LAK on r2SCAN geometries predicts that an O atom (neighbours Ga at 1.86 Å (which has 3 O), Zn at 1.93 Å (4 O), In at 2.07 Å (6 O); 3.41 Å from the defect) at an O vacancy holding one H (charge 0; as H on metal; the missing O was bonded to 1 In, 1 Ga and 1 Zn; nearest metals Ga at 1.9 Å, Zn at 1.9 Å, In at 2.5 Å, Ga at 2.6 Å and In at 2.9 Å) in glassy InGaZnO$_4$ (remark: not checked against measurements; a learned potential made the glass; it may ionize in a larger cell; this form is never the stable one in HSE06) has an A$_{iso}$(¹⁷O) of -32.6 MHz, a principal value of A(¹⁷O) with the smallest magnitude of -20.3 MHz, an intermediate-magnitude principal component of the oxygen-17 hyperfine interaction of -20.7 MHz and a ¹⁷O hyperfine principal value (largest in magnitude) of -56.9 MHz. rev-vdW-DF2 predicts that the band of the C-H stretch of CH3 bonded to N (the 2nd highest in wavenumber of 3 such; one mode per cell) at the reacting site after the step SiMe3* → SiMe2* + Me* (earlier: SiMe3(NMe2) dissociates at its bond to NMe2) on bare Ru(0001) (1.0 nm² cell) (remark: the product may have lower forms) has an average length of the stretching bonds of 1.114 Å. LAK on r2SCAN geometries gives heavily doped Ge (Fd-3m) with V substituting for 1.56% of the host atoms (6.8×10²⁰ cm⁻³) (neutral dopants on a regular lattice, r2SCAN cell of the dopant-free crystal, SOC off, L valley used for the CBM) (remark: not checked against measurements) a Fermi velocity relative to that of the undoped band, corrected for supercell zone folding of 0.80, a band-unfolding weight on the Fermi surface of 83 %, a contribution of vanadium orbitals to the band on the Fermi surface (FS) of 11 % and a percentage contribution of the replaced atom to the undoped band at the Fermi level of 1.6 %. DFT-r2SCAN predicts that an O atom (neighbours Ga at 1.80 Å (which has 4 O), Zn at 1.89 Å (4 O), In at 2.19 Å (6 O); 3.69 Å from the defect) at interstitial H (charge -1; as H on metal; nearest metals Zn at 1.7 Å, In at 1.8 Å, Ga at 2.8 Å, Ga at 2.9 Å and Ga at 3.4 Å) in amorphous In-Ga-Zn oxide (In:Ga:Zn = 1:4:1) (remark: such values missed their lab check; a learned potential made the glass; usually not the lowest form at this charge) has a NQCC C_Q for ¹⁷O of 5.80 MHz and an electric field gradient asymmetry parameter of 0.60. LAK on r2SCAN geometries gives an In atom (bonded to 6 O; 2.76 Å from the defect) at interstitial H (charge +1; as a hydroxyl; nearest metals In at 2.5 Å, In at 2.5 Å, In at 2.8 Å, In at 3.0 Å and In at 3.1 Å) in amorphous In-Ga-O with In:Ga = 2:1 (remark: such values missed their lab check, which had only other elements; a learned potential made the glass; the sign means little, as η is near 1) a ¹¹⁵In NQCC (C_Q) of 273 MHz. rev-vdW-DF2 gives atomic hydrogen bound to Rh(211) in the presence of 1.7 preadsorbed acac ligands per nm² (1.78 nm² cell, acac: acetylacetonate) a shortest interfacial H–Rh bond, adsorbate H to surface Rh of 1.76 Å. B2GP-PLYP-D3(BJ)//ωB97X-D3(BJ) gives the gas-phase reaction e + SeH(NiPr$_2$) → Se(NiPr$_2$) + H⁺ + 2e (remark: not checked against measurements) a thermochemical onset at 0 K of 16.05 eV. RPBE+D4 predicts that carbon at the coincidence interface joining Mo(110) to a graphene bilayer (solute coverage of one atom per 1.12 nm², surface unit cells matched 16:22, relative rotation 6.2°, -0.1% and -2.6% strain on graphene) (remark: the same calculation in r2SCAN missed its lab check; an idealized interface, with no sites tried inside the graphene; its dispersion energy is unsure; its electronic state is unsure) has a Rice-Wang change in work of separation per solute atom, solute on the Mo fracture surface (negative if embrittling) of 0.00 eV.